DFT results

2H delafossite silver aluminium oxide by r2SCAN -> shear modulus μ 64 GPa, modulus of elasticity 171 GPa